{"compound": "AlN", "space_group": "P-6m2", "system": "sheet, 1 layer", "method": "rVV10", "formation energy per atom [eV/atom]": -0.95}
{"compound": "AsSbSe2Te", "space_group": "R3m, rhombohedral", "method": "PET-OMat-S+D3(BJ) (machine-learned potential)", "formation energy per atom [eV/atom]": -0.12}